Q: What does LAK on r2SCAN geometries give for an O atom (neighbours Ga at 1.82 Å (which has 3 O), Zn at 1.91 Å (4 O), Zn at 1.91 Å (4 O); 3.28 Å from the defect) at an O vacancy (charge +1; the missing O was bonded to 1 Ga and 2 Zn; nearest metals Ga at 1.8 Å, Zn at 1.9 Å, Zn at 2.2 Å, Zn at 3.2 Å and Zn at 3.5 Å) in InGaZnO4 (amorphous, low density, 5.53 g/cm³) (remark: a learned potential made the glass; this form is never the stable one in HSE06)?
A: The l = 0 component of the spin population in the atom's PAW augmentation sphere is 0.008 electrons and the p contribution to the atom's net spin in its projector augmented-wave (PAW) sphere is 0.064 electrons.